Computed values

[PET-OMat-S (machine-learned potential)] TiNb2Zn6 (space group P6/mmm): polycrystalline shear modulus in the Voigt-Reuss-Hill approximation = 68.28 GPa, Young's modulus (Voigt–Reuss–Hill average) = 171.7 GPa, elastic stiffness coefficient c11 = 219.9 GPa, elastic stiffness coefficient c12 = 63.10 GPa, elastic stiffness coefficient c13 = 82.87 GPa, elastic stiffness coefficient c33 = 167.5 GPa
[SevenNet-l3i5 (machine-learned potential)] NbMoC2 (space group P-62m): polycrystalline shear modulus in the Voigt-Reuss-Hill approximation = 158.4 GPa, Young's modulus (Voigt–Reuss–Hill average) = 398.2 GPa, highest Gamma-point phonon wavenumber of the calculated cell = 677.6 cm^-1, MoC–NbC mixing energy (P-6m2 endmembers as reference) = 19.00 meV/atom, Poisson's ratio from the Hill-averaged bulk and shear moduli = 0.257, isotropic aggregate VP = 7.766 km/s
[PET-OMat-S (machine-learned potential)] PdNi3 (space group R-3m, No. 166): polycrystalline shear modulus in the Voigt-Reuss-Hill approximation = 80.00 GPa, Young's modulus (Voigt–Reuss–Hill average) = 210.4 GPa, elastic stiffness coefficient c11 = 315.0 GPa, elastic stiffness coefficient c12 = 140.3 GPa, elastic stiffness coefficient c13 = 115.3 GPa, elastic stiffness coefficient c33 = 337.4 GPa
[PET-OMat-S (machine-learned potential)] HfTaNb4B8 (space group C2/m, No. 12): polycrystalline shear modulus in the Voigt-Reuss-Hill approximation = 202.4 GPa, Young's modulus (Voigt–Reuss–Hill average) = 483.5 GPa, highest Gamma-point phonon wavenumber of the calculated cell = 726.9 cm^-1, HfNb2B4–TaNb2B4 mixing energy (Immm endmembers as reference) = -5.383 meV/atom, Poisson's ratio from the Hill-averaged bulk and shear moduli = 0.195, isotropic aggregate VP = 7.673 km/s